{"compound": "Ca3Pd2Ag7", "space_group": "#166", "method": "PET-OMat-S (machine-learned potential)", "G_VRH [GPa]": 21.53, "E_VRH [GPa]": 58.25, "C11 [GPa]": 97.12, "C12 [GPa]": 53.62, "C13 [GPa]": 46.29, "C33 [GPa]": 108.1}
{"compound": "Ba2OsHO6", "space_group": "#8", "system": "neutral Vac_{O} (site 4 of 5), calculated in a cell of 30 atoms", "method": "r2SCAN+rVV10", "remark": "not the ground state", "total magnetic moment per cell [μ_B]": 5, "largest on-site spin moment [μ_B]": 1.171}
{"compound": "HfZrCu2Sn4", "space_group": "#99", "system": "neutral Zr_{Cu}, 32-atom supercell, elemental reference states", "method": "HSE06", "remark": "doubtful: it includes the strain energy of another functional's geometry", "defect formation enthalpy ΔHf [eV]": 0.84}
{"compound": "Pt4Ni4Ga", "system": "slab cut parallel to the (100) plane, film thickness ~8 Å, plane indexed on the ordered lattice, Co replacing the outermost Ni atoms", "method": "r2SCAN", "net magnetic moment μ [Bohr magnetons per atom]": 0.69}
{"compound": "In2AsSb", "space_group": "#1", "system": "neutral Vac_{As} (site 2 of 2), calculated in a cell of 32 atoms", "method": "r2SCAN", "remark": "doubtful", "total magnetic moment per cell [μ_B]": 0.333, "largest on-site spin moment [μ_B]": 0.033}
{"compound": "(100) MgZnO2 surface", "space_group": "#115", "system": "4.9 Å slab", "method": "LDA", "remark": "doubtful: it includes the strain energy of another functional's geometry", "E_surf [J/m^2]": 1.45}
{"compound": "Ta4CoAl", "space_group": "#124", "method": "PBEsol", "DOS near EF (about ±0.4 eV) [states/eV per atom]": 0.855, "G_VRH [GPa]": 98.90, "E_VRH [GPa]": 255.2, "C11 [GPa]": 315.6, "C12 [GPa]": 165.5, "C13 [GPa]": 119.1}
{"compound": "(100) YTaAl surface", "space_group": "#129", "system": "4.1 Å slab", "method": "vdW-DF", "remark": "doubtful: it includes the strain energy of another functional's geometry", "E_surf [J/m^2]": 1.53}
{"compound": "Cd4ZnS5", "space_group": "I-4", "method": "Stillinger-Weber (force field)", "mean atomic volume [Å³ per atom]": 23.8}
{"compound": "(11-20) RbIrTe2 surface", "space_group": "#166", "system": "6.2 Å slab", "method": "r2SCAN", "vacuum work function [eV]": 3.31}
{"compound": "USiS", "space_group": "#129", "system": "neutral Vac_{S}, calculated in a cell of 24 atoms", "method": "PBEsol+D4", "DOS near EF (about ±0.4 eV) [states/eV per atom]": 1.740, "DOS spin polarization near EF [%]": 52.52, "total magnetic moment per cell [μ_B]": 14.43, "largest on-site spin moment [μ_B]": 1.578}
{"compound": "Mg2RhSi", "space_group": "P63/mmc", "system": "(11-20) surface, 10.4 Å film", "method": "HSE03", "vacuum work function [eV]": 4.25}
{"compound": "Mg4In3Ga", "space_group": "P4/mmm", "system": "(110) surface, 9.1 Å film", "method": "PBEsol", "DOS near EF (about ±0.2 eV) [states/eV per atom]": 0.467}
{"compound": "SnGe4SiN8", "space_group": "#216", "system": "neutral Sn_{Ge}, calculated in a cell of 28 atoms", "method": "r2SCAN", "average displacement of first-nearest-neighbor atoms away from the defect site [Å]": 0.101, "displacement d_max of the most displaced host atom [Å]": 0.121}
{"compound": "Zr2Pd9Ge", "space_group": "#123", "system": "neutral Zr_{Pd} (site 4 of 4), calculated in a cell of 24 atoms", "method": "optPBE-vdW", "DOS near EF (about ±0.4 eV) [states/eV per atom]": 0.372}
{"compound": "KTaO3", "space_group": "#12", "system": "Hf_{Ta}, 1 of 6 replaced", "method": "PBEsol", "remark": "doubtful: two programs disagree under PBEsol", "ΔE_sub [eV]": 1.09}
{"compound": "Pb3SnSe4", "space_group": "#139", "method": "r2SCAN", "cell parameter a [Å]": 6.140, "lattice constant c [Å]": 12.29}
{"compound": "Y6GaAs2Se3", "space_group": "C2/m", "system": "neutral Y vacancy (next to 2 As, 1 Ga and 3 Se), 36-atom cell, from the pure elements", "method": "LDA", "remark": "doubtful: it includes the strain energy of another functional's geometry", "defect formation enthalpy ΔHf [eV]": 3.71}
{"compound": "(100) RuCu5 surface", "space_group": "#12", "system": "3.8 Å slab", "method": "r2SCAN", "mean nearest-neighbour distance [Å]": 2.464, "distance between the top and bottom atomic planes of the slab [Å]": 2.446, "separation of the closest pair of atoms [Å]": 2.446}
{"compound": "(001) HgPb2Br4 surface", "space_group": "#12", "system": "7.2 Å slab", "method": "r2SCAN", "ionization potential (IP) [eV]": 6.51}
{"compound": "Au3Cu", "space_group": "#12", "system": "Hg_{Au} (site 2 of 3), 1 of 24 replaced", "method": "HSE06", "DOS near EF (about ±0.4 eV) [states/eV per atom]": 0.250}
{"compound": "BaCdOSe", "space_group": "P63mc", "system": "neutral O vacancy, 32-atom cell", "method": "RS-DDH", "calculated maximum gap around the Fermi energy [eV]": 1.925, "calculated E_LUMO − E_HOMO [eV]": 1.925}
{"compound": "(10-10) TiRhP surface", "space_group": "#189", "system": "5.4 Å slab", "method": "r2SCAN", "remark": "doubtful: the cell's symmetry or starting geometry may have kept it from a lower structure", "ionization potential (IP) [eV]": 3.82}
{"compound": "(11-20) SrBeSbH surface", "space_group": "#156", "system": "8.4 Å slab", "method": "r2SCAN+D3(BJ)-ATM", "electron affinity χ [eV]": 2.97}
{"compound": "Mg2Zn3Ga4", "space_group": "Fmmm", "method": "PBEsol", "remark": "without LO-TO splitting", "top zone-centre optical mode [1/cm]": 269}
{"compound": "Tl2MnBr2Cl4", "space_group": "I4/mmm", "method": "LDA", "mean atomic volume [Å³ per atom]": 23.7}
{"compound": "CsAgC2", "space_group": "#131", "system": "neutral H_{i}, 32-atom supercell, elemental reference states", "method": "HSE06", "defect formation enthalpy ΔHf [eV]": 1.23}
{"compound": "Ta4V3", "space_group": "P6/mmm", "system": "neutral Ta-on-V antisite, 28-atom cell, V-rich", "method": "r2SCAN", "defect formation enthalpy ΔHf [eV]": 0.45}
{"compound": "(110) Cs3IrH6 surface", "space_group": "#225", "system": "9.5 Å slab", "method": "HSE06", "calculated Eg [eV]": 2.52}
{"compound": "(001) MnCO3 surface", "space_group": "#13", "system": "11.6 Å slab", "method": "vdW-DF-C09", "remark": "not the ground state", "ionization potential (IP) [eV]": 5.28}
{"compound": "CdSnHg2Se4", "space_group": "Pmn21", "system": "(110) surface, 11.4 Å film", "method": "N12", "ionization potential (IP) [eV]": 4.71}
{"compound": "HfCo2P2", "space_group": "#164", "method": "PET-OMat-S (machine-learned potential)", "C44 [GPa]": 98.41, "νH": 0.312, "polycrystalline longitudinal sound velocity [km/s]": 5.700, "S-wave velocity of the polycrystalline material [km/s]": 2.977, "ΘD (elastic) [K]": 412.4}